Computed values

We ran r2SCAN meta-GGA on Fe2C2N3H3F5 in C2/c, no. 15 and found that its 3d-projected electron count per Fe site in the occupied bands is 5.9, its E_F-referenced center of mass of the occupied Fe 3d partial DOS is -4.75 eV, its 2p-projected electron count per C site in the occupied bands is 2.2, its E_F-referenced center of mass of the occupied C 2p partial DOS is -7.11 eV, its 2p-projected electron count per N site in the occupied bands is 3.0 and its E_F-referenced center of mass of the occupied N 2p partial DOS is -6.20 eV.
When Y3Fe3Bi in P6_3/m, no. 176 is calculated with r2SCAN meta-GGA, the 4d-projected electron count per Y site in the occupied bands is 2.1, the E_F-referenced center of mass of the occupied Y 4d partial DOS is -1.73 eV, the 3d-projected electron count per Fe site in the occupied bands is 6.7, the E_F-referenced center of mass of the occupied Fe 3d partial DOS is -2.53 eV, the 6s-projected electron count per Bi site in the occupied bands is 1.6 and the E_F-referenced center of mass of the occupied Bi 6s partial DOS is -11.12 eV.
We ran r2SCAN+rVV10 on Pa2ICl8 in C2/m and found that its 6d-projected electron count per Pa site in the occupied bands is 2.4, its 5f-projected electron count per Pa site in the occupied bands is 1.7, its centre of gravity of the occupied Pa 5f states with respect to the top of the valence band is -2.53 eV, its 5p-projected electron count per I site in the occupied bands is 5.1, its centre of gravity of the occupied I 5p states with respect to the top of the valence band is -2.72 eV and its 3p-projected electron count per Cl site in the occupied bands is 5.2.
We ran r2SCAN meta-GGA on LaIr2Si2N in I4/mmm, no. 139 and found that its 5d-projected electron count per La site in the occupied bands is 1.8, its E_F-referenced center of mass of the occupied La 5d partial DOS is -3.16 eV, its 4f-projected electron count per La site in the occupied bands is 0.2, its E_F-referenced center of mass of the occupied La 4f partial DOS is -2.23 eV, its 5d-projected electron count per Ir site in the occupied bands is 8.1 and its E_F-referenced center of mass of the occupied Ir 5d partial DOS is -3.66 eV.
When Sc3RuAl3Ge2 in P-62m, no. 189 is calculated with r2SCAN meta-GGA, the 4s-projected electron count per Ge site in the occupied bands is 1.3, the E_F-referenced center of mass of the occupied Ge 4s partial DOS is -9.22 eV, the 4p-projected electron count per Ge site in the occupied bands is 3.3 and the E_F-referenced center of mass of the occupied Ge 4p partial DOS is -3.16 eV.
We ran r2SCAN meta-GGA on ScFeGa in Amm2 and found that its 4p-projected electron count per Ga site in the occupied bands is 2.6 and its E_F-referenced center of mass of the occupied Ga 4p partial DOS is -3.18 eV.
When RbKPbS2 in C2/m, no. 12 is calculated with r2SCAN+rVV10, the 4p-projected electron count per Rb site in the occupied bands is 6.0, the centre of gravity of the occupied Rb 4p states with respect to the top of the valence band is -10.61 eV, the 3p-projected electron count per K site in the occupied bands is 6.0, the centre of gravity of the occupied K 3p states with respect to the top of the valence band is -13.62 eV, the 6s-projected electron count per Pb site in the occupied bands is 1.8 and the centre of gravity of the occupied Pb 6s states with respect to the top of the valence band is -7.23 eV.
We ran r2SCAN+rVV10 on Na2Tl3InI6 in C2/m, no. 12 and found that its 5p-projected electron count per I site in the occupied bands is 5.4 and its centre of gravity of the occupied I 5p states with respect to the top of the valence band is -2.36 eV.
When platinum monosulfide in P4_2/mmc, no. 131 is calculated with r2SCAN meta-GGA, the 5d-projected electron count per Pt site in the occupied bands is 8.7, the centre of gravity of the occupied Pt 5d states with respect to the top of the valence band is -2.80 eV, the 3p-projected electron count per S site in the occupied bands is 4.4 and the centre of gravity of the occupied S 3p states with respect to the top of the valence band is -4.72 eV.
We ran r2SCAN meta-GGA on Mg2In8Sn in C2/m and found that its 5s-projected electron count per In site in the occupied bands is 1.3, its E_F-referenced center of mass of the occupied In 5s partial DOS is -4.94 eV, its 5p-projected electron count per In site in the occupied bands is 2.0, its E_F-referenced center of mass of the occupied In 5p partial DOS is -3.28 eV, its 5s-projected electron count per Sn site in the occupied bands is 1.4 and its E_F-referenced center of mass of the occupied Sn 5s partial DOS is -6.91 eV.
When Mo2P3 in P-6m2, no. 187 is calculated with r2SCAN meta-GGA, the 4d-projected electron count per Mo site in the occupied bands is 5.5, the E_F-referenced center of mass of the occupied Mo 4d partial DOS is -3.61 eV, the 3p-projected electron count per P site in the occupied bands is 3.4 and the E_F-referenced center of mass of the occupied P 3p partial DOS is -4.79 eV.
When barium fluorosilicate in R-3m, no. 166 is calculated with r2SCAN meta-GGA, the 5p-projected electron count per Ba site in the occupied bands is 6.0, the centre of gravity of the occupied Ba 5p states with respect to the top of the valence band is -8.92 eV, the 3p-projected electron count per Si site in the occupied bands is 0.6, the centre of gravity of the occupied Si 3p states with respect to the top of the valence band is -4.08 eV, the 2p-projected electron count per F site in the occupied bands is 5.7 and the centre of gravity of the occupied F 2p states with respect to the top of the valence band is -2.00 eV.
We ran r2SCAN meta-GGA on TiAl2Si in I4/mmm, no. 139 and found that its 3d-projected electron count per Ti site in the occupied bands is 3.2, its E_F-referenced center of mass of the occupied Ti 3d partial DOS is -2.20 eV, its 3p-projected electron count per Al site in the occupied bands is 2.2, its E_F-referenced center of mass of the occupied Al 3p partial DOS is -4.50 eV, its 3p-projected electron count per Si site in the occupied bands is 2.7 and its E_F-referenced center of mass of the occupied Si 3p partial DOS is -4.35 eV.
We ran r2SCAN+rVV10 on C14H14Cl2CoN4 in P2_1, no. 4 and found that its 1s-projected electron count per H site in the occupied bands is 0.7, its centre of gravity of the occupied H 1s states with respect to the top of the valence band is -6.46 eV, its 3p-projected electron count per Cl site in the occupied bands is 5.6 and its centre of gravity of the occupied Cl 3p states with respect to the top of the valence band is -2.23 eV.
We ran r2SCAN+rVV10 on C17H17NO4Zn in C2 and found that its 2p-projected electron count per C site in the occupied bands is 2.8, its centre of gravity of the occupied C 2p states with respect to the top of the valence band is -4.72 eV, its 2p-projected electron count per O site in the occupied bands is 4.8 and its centre of gravity of the occupied O 2p states with respect to the top of the valence band is -3.45 eV.
When Ac3Pa2N5S2 in I4/mmm, no. 139 is calculated with r2SCAN meta-GGA, the 5f-projected electron count per Pa site in the occupied bands is 1.7, the centre of gravity of the occupied Pa 5f states with respect to the top of the valence band is -2.01 eV, the 2p-projected electron count per N site in the occupied bands is 3.8, the centre of gravity of the occupied N 2p states with respect to the top of the valence band is -2.47 eV, the 3p-projected electron count per S site in the occupied bands is 4.5 and the centre of gravity of the occupied S 3p states with respect to the top of the valence band is -2.86 eV.
We ran r2SCAN meta-GGA on SrLaZn2 in P4/mmm and found that its 5d-projected electron count per La site in the occupied bands is 2.9, its E_F-referenced center of mass of the occupied La 5d partial DOS is -1.51 eV, its 4f-projected electron count per La site in the occupied bands is 0.2, its E_F-referenced center of mass of the occupied La 4f partial DOS is -0.83 eV, its 3d-projected electron count per Zn site in the occupied bands is 10 and its E_F-referenced center of mass of the occupied Zn 3d partial DOS is -7.21 eV.
When YbAgGa2 in Pnma, no. 62 is calculated with r2SCAN meta-GGA, the 4s-projected electron count per Ga site in the occupied bands is 1.0, the E_F-referenced center of mass of the occupied Ga 4s partial DOS is -6.61 eV, the 4p-projected electron count per Ga site in the occupied bands is 2.2 and the E_F-referenced center of mass of the occupied Ga 4p partial DOS is -2.95 eV.
When Ti2RuAl in P4/mmm, no. 123 is calculated with r2SCAN meta-GGA, the 3d-projected electron count per Ti site in the occupied bands is 2.9, the E_F-referenced center of mass of the occupied Ti 3d partial DOS is -2.37 eV, the 4d-projected electron count per Ru site in the occupied bands is 7.3, the E_F-referenced center of mass of the occupied Ru 4d partial DOS is -3.35 eV, the 3p-projected electron count per Al site in the occupied bands is 2.5 and the E_F-referenced center of mass of the occupied Al 3p partial DOS is -3.33 eV.
When Y3Mg4 in P6_3/m, no. 176 is calculated with r2SCAN meta-GGA, the 4d-projected electron count per Y site in the occupied bands is 2.5 and the E_F-referenced center of mass of the occupied Y 4d partial DOS is -1.02 eV.
We ran r2SCAN+rVV10 on WMo2Te4Se2 in P3m1, no. 156 and found that its 5p-projected electron count per Te site in the occupied bands is 4.1, its centre of gravity of the occupied Te 5p states with respect to the top of the valence band is -3.21 eV, its 4p-projected electron count per Se site in the occupied bands is 4.2 and its centre of gravity of the occupied Se 4p states with respect to the top of the valence band is -3.81 eV.
When Tl2GaTiCl6 in P-1, no. 2 is calculated with r2SCAN+U+rVV10, the 6s-projected electron count per Tl site in the occupied bands is 2.0, the centre of gravity of the occupied Tl 6s states with respect to the top of the valence band is -4.19 eV, the 6p-projected electron count per Tl site in the occupied bands is 0.7, the 4s-projected electron count per Ga site in the occupied bands is 1.9, the centre of gravity of the occupied Ga 4s states with respect to the top of the valence band is -3.11 eV and the 4p-projected electron count per Ga site in the occupied bands is 0.9.
We ran r2SCAN meta-GGA on ζ-Mn2N in Pbcn and found that its 3d-projected electron count per Mn site in the occupied bands is 5.5, its E_F-referenced center of mass of the occupied Mn 3d partial DOS is -3.19 eV, its 2p-projected electron count per N site in the occupied bands is 4.4 and its E_F-referenced center of mass of the occupied N 2p partial DOS is -5.83 eV.
When Y2Sc6O in I4/mmm, no. 139 is calculated with r2SCAN meta-GGA, the 4d-projected electron count per Y site in the occupied bands is 2.3, the E_F-referenced center of mass of the occupied Y 4d partial DOS is -0.84 eV, the 3d-projected electron count per Sc site in the occupied bands is 1.7, the E_F-referenced center of mass of the occupied Sc 3d partial DOS is -0.79 eV, the 2p-projected electron count per O site in the occupied bands is 5.0 and the E_F-referenced center of mass of the occupied O 2p partial DOS is -6.26 eV.